DFT results

| formula | system | method | remark | result |
|---|---|---|---|---|
| interface-adjacent H interstitial in the Al2SiO5/GaN(0001) heterostructure | a-Al2SiO5 on N-face GaN(000-1), interface 2, 2.8 Å into the a-Al2SiO5, 1 O neighbours for q = +1, 1 Al for q = -1 | HSE06 | one site in one model | total spin magnetic moment (q = -1) 0.00 Bohr magnetons; closest-neighbor bond length of the H atom, to Al, charge state -1 1.575 Å; IAO-based partial atomic charge on H at total charge -1 -0.25 e |
| unsupported 6-cation-layer (001) slab cleaved from ferroelectric o-Hf0.5Zr0.5O2 (Pca21) | each surface loses 1 O per 26 Å² cell and gains 2 F per atom lost, polar direction c, Hf and Zr ordered in alternate layers, face polarities refer to the film as cut | r²SCAN on r²SCAN+rVV10 geometries | not checked against measurements; the film left that phase as it relaxed, and what it became depends on the search | surface excess energy per unit area, averaged over the top and bottom surfaces and referenced to the crystal and free HF and H2O at 0 K -0.217 J m⁻²; energy above the monoclinic bulk (space group P21/c), with HF and H2O referenced to the free molecules at 0 K -4.5 meV per cation; vacuum level offset ΔE_vac (positive polar face minus negative polar face) 0.00 eV |
| the second transition state in the aqueous cleavage of the Si-H bond of SiH2(NH2)-H (a cluster model of hydrogen-rich nitride or polysilazane) by HF2⁻ | 3 further explicit waters, etchant at 1 mol/L, associative path; at this point: Si-F forms | B3LYP-D4/C-PCM | - | internuclear distance of the scissile Si–H bond to the leaving group 1.488 Å; unsigned wavenumber of the imaginary mode 134 cm^-1; forming Si–F bond distance 2.284 Å; angle θ between the incipient bond and the bond to the leaving group (LG) 77 ° |
| hafnon (hafnium(IV) silicate) | Cu dopant on a Hf site, charge +1, spin 2, about C1 symmetry, nucleus: O with 1 Si at 1.64 Å, 1 Cu at 1.93 Å and 1 Hf at 2.16 Å, 1.93 Å from the atom with the most spin | HSE06 | a lower, rearranged state exists | smallest-magnitude principal value of the ¹⁷O hyperfine tensor -0.04 MHz; principal component of A(¹⁷O) with the second-largest magnitude -0.31 MHz; principal component of A(¹⁷O) with the largest absolute value -42.0 MHz; core-polarisation term of the isotropic ¹⁷O HFCC 11.3 MHz |
| baddeleyite-type hafnium dioxide | pair made of an Y dopant on a Hf site and a W dopant on a Hf site, charge 0, spin 1/2, about C1 symmetry, nucleus: O with 1 W at 1.93 Å and 2 Hf at 2.16 to 2.17 Å, 1.93 Å from the atom with the most spin | PBEsol on HSE06 geometries | - | ¹⁷O Fermi contact term 3.42 MHz; ¹⁷O anisotropic HFCC A_aniso (A∥ = A_iso + 2A_aniso) -5.14 MHz; Voronoi spin population of the atom 0.034 electrons |
| α-quartz SiO2(10-10) with 7.6 vicinal silanols per nm² | ordered monolayer of the aminosilane C16H37NSi (O-H* + R-SiMe2(NMe2) → O-SiMe2R* + HNMe2, R = dodecyl), molecules packed at 2.55 per nm², 2 to a cell | r²SCAN+rVV10 on rev-vdW-DF2 geometries | this kind of calculation missed its lab check; such changes were mostly too negative | work function shift relative to the uncoated surface, from the vacuum potential step in the absence of band bending -1.13 eV |
| subsurface hydrogen occupying an interstitial position in Ru(0001) | 1.7 hydrogen atoms per nm², in the most stable of the sites lying 2.15 to 4.3 Å under the surface | rev-vdW-DF2 | - | hydrogen absorption energy E_abs referenced to gas-phase 1/2 H2 (negative values are exothermic) 0.40 eV |
| a single O adatom on Ag(110) | - | transition-state theory on RPBE with r²SCAN+rVV10's prefactor | the same calculation in r2SCAN+rVV10 missed its lab check on barriers | jump rate per path in the next-easiest direction after the easiest at 25 °C 6.1e+06 s⁻¹; jump rate per path in the next-easiest direction after the easiest at 100 °C 7.4e+07 s⁻¹; jump rate per path in the next-easiest direction after the easiest at 250 °C 1.3e+09 s⁻¹; jump rate per path in the next-easiest direction after the easiest at 400 °C 6e+09 s⁻¹ |
| gaseous W(CO)5 | name: pentacarbonyltungsten | PBE0-D3(BJ)//ωB97X-D3(BJ) | - | electron affinity (adiabatic) 2.26 eV |
| amorphous gallium zinc oxide with an atomic Ga:Zn ratio of 2:1 | O atom (bonded to 1 Ga and 2 Zn; 2.99 Å from the defect) at an O vacancy holding one H (charge -1; as H on metal; the missing O was bonded to 2 Ga and 1 Zn; nearest metals Ga at 1.6 Å, Zn at 1.8 Å, Ga at 3.1 Å, Zn at 3.4 Å and Ga at 3.5 Å) | r2SCAN | not checked against measurements; a learned potential made the glass; metals trap two of the electrons; without the cell's charged background, about 0.2 eV higher per unit of positive charge; with the core hole its sign may differ | initial-state ΔBE(O 1s) vs. the O mean in the defect-free film -0.41 eV; initial-state contribution to the O 1s binding energy shift, referenced to the same atom with no defect present -0.01 eV |
| bare WC(0001), ending in W | ordered monolayer of the phosphonic acid C6H7O3P (R-PO(OH)2 → RPO3H* + ½ H2, R = phenyl), molecules packed at 3.42 per nm², 1 to a cell | rev-vdW-DF2 | not checked against measurements | ΔE_rxn per molecule (vs uncoated surface + gas, negative if favourable) -2.90 eV; energy change per unit area on reaction of the gas with the uncoated surface (negative if energy is released) -9.9 eV/nm²; work function of the unfunctionalized surface 5.10 eV |
| diamond-cubic germanium | pair made of C on a lattice site and Bi on a lattice site, at the measured lattice, charge 0, spin 1/2, about C3v symmetry, nucleus: Ge with 4 Ge at 2.43 to 2.45 Å, 6.61 Å from the atom with the most spin, mean of 3 alike | DD-PBE0 on HSE06 geometries | the isotropic part lacks core polarization | isotropic ⁷³Ge hyperfine constant -6.35 MHz; anisotropic ⁷³Ge hyperfine coupling constant b (A∥ = a + 2b) -0.53 MHz |